Calculated properties

Calculations on a (110) slab of Co-Ga compound Co4Ga [I4/m] (terminated by a half layer of Ga over Co) with r2SCAN yield a work function of 4.5 eV.

Calculations on a (01-12) slab of scandium indium selenide (ScInSe2) [R3m] (terminated by In over Se) with r2SCAN+rVV10 yield a work function of 3.8 eV.

Calculations on a (010) slab of Zr-Al compound Zr2Al3 [Fdd2] (terminated by Al over Zr) with r2SCAN yield a work function of 4.2 eV.

With r2SCAN, we obtain for a (20-1) slab of lanthanum niobium oxide (La3Nb8O24) [C2/m] (terminated by 2 O over Nb2O4) a work function of 5.2 eV.

Calculations on a (021) slab of barium vanadium nitride (BaVN2) [Cmce] (terminated by Ba over N) with r2SCAN yield a work function of 2.2 eV.

With r2SCAN, we obtain for a (10-10) slab of Ca-Sc-Mg compound CaScMg6 [P-6m2] (terminated by CaMg over 2 Mg) a work function of 2.8 eV.

With r2SCAN+rVV10, we obtain for the (010) surface of Cu2CdGeTe2Se2 [Fmm2] (ending in Te over 2 Cu) a work function of 5.4 eV.

With r2SCAN, we obtain for a (111) slab of Hf-Ni compound HfNi5 [F-43m] (terminated by 3 Ni over Hf) a work function of 4.8 eV.

With r2SCAN, we obtain for a (100) slab of Ca-Ni-In compound CaNiIn5 [P4/mmm] (terminated by CaNiIn2 over 3 In) a work function of 3.6 eV.

Calculations on a (10-10) slab of Lu-Ag-Sn compound LuAgSn [P-62m] (terminated by Sn over Lu) with r2SCAN yield a work function of 4.4 eV.

Calculations on a (10-11) slab of hafnium niobium carbide (HfNb2C3) [P-3m1] (terminated by a half layer of C over Nb, C and Nb) with r2SCAN yield a work function of 4.3 eV.

With r2SCAN, we obtain for a (100) slab of La-Cu-Al compound La2CuAl7 [P4mm] (terminated by LaAl4 over LaCuAl3) a work function of 3.8 eV.

Calculations on the (0001) surface of SrCaAu4 [P6/mmm] (ending in Sr over 2 Au) with r2SCAN yield a work function of 2.7 eV.

With r2SCAN, we obtain for the (110) surface of Gd3ScO [Pm-3m] (ending in 2 Gd over GdScO) a work function of 2.9 eV.

Calculations on the (001) surface of La4GeBiTe2 [P2/m] (ending in half a plane of BiTe over 2 La) with r2SCAN+rVV10 yield a work function of 4.5 eV.

With r2SCAN, we obtain for the (0001) surface of V4GeC2As [P-6m2] (ending in V over C, V and Ge) a work function of 4.7 eV.

With r2SCAN, we obtain for a (001) slab of Sr-Au-Zn compound SrAuZn3 [I4mm] (terminated by Sr over Au) a work function of 2.3 eV.

Calculations on a (001) slab of europium cadmium arsenide (Eu2CdAs2) [Cmc21] (terminated by Cd over As) with r2SCAN+rVV10 yield a work function of 3.8 eV.

Calculations on the (001) surface of YRh4B4 [P42/nmc] (ending in half a plane of Y over Rh2B2) with r2SCAN yield a work function of 3.5 eV.

Calculations on double perovskite Ba2LuIrO6(100) (terminated by LuIrO4 over O) with r2SCAN yield a work function of 4.2 eV.

Calculations on a (0001) slab of scandium zirconium nitride (ScZr2N3) [P-3m1] (terminated by a half layer of Sc over N) with r2SCAN yield a work function of 3.5 eV.

Calculations on the (10-1) surface of AgCu2O2(SO4)2 [C2/m] (ending in half a plane of Ag over O) with r2SCAN yield a work function of 8.0 eV.

Calculations on a (100) slab of scandium rhodium boride (ScRh3B) [Pm-3m] (terminated by Rh2B over ScRh) with r2SCAN yield a work function of 5.4 eV.

With r2SCAN, we obtain for a (0001) slab of La-Mg-Cu compound LaMgCu2 [P63/mmc] (terminated by Cu over Mg) a work function of 3.6 eV.

With r2SCAN, we obtain for a (100) slab of Sc-Ru-Ga compound Sc3RuGa2 [P4/mmm] (terminated by a half layer of Sc over RuGa2) a work function of 3.0 eV.

Calculations on a (100) slab of Sc-Ni-Zn compound Sc4Ni3Zn [P4/mmm] (terminated by Sc2Ni2 over Sc2NiZn) with r2SCAN yield a work function of 3.5 eV.

With r2SCAN, we obtain for the (10-10) surface of CrB2 [P63/mmc] (ending in B (out of Cr2B3) over half a plane of B, Cr2B2 (out of Cr2B3) and Cr2B3) a work function of 5.1 eV. In experiments on CrB2 (P6/mmm), the work function is 3.2 eV (298 K).

Calculations on the (0001) surface of Sn2TaNbS4 [P-6m2] (ending in Sn over S) with r2SCAN yield a work function of 3.2 eV.

With r2SCAN, we obtain for a (101) slab of lanthanum iridium oxide (La3IrO7) [Cmcm] (terminated by a half layer of O over O and O) a work function of 4.5 eV.

With r2SCAN, we obtain for a (10-10) slab of niobium iron germanide (NbFe6Ge6) [P6/mmm] (terminated by NbFe2Ge2 over 2 Ge) a work function of 4.3 eV.

With r2SCAN, we obtain for a (0001) slab of lanthanum rhodium silicide (La2RhSi3) [P6/mmm] (terminated by a half layer of La over RhSi3) a work function of 1.8 eV.

Calculations on Cu2ZnGeTe2S2(001) [Fmm2] (terminated by a half layer of Cu over 2 Te) with r2SCAN yield a work function of 4.1 eV.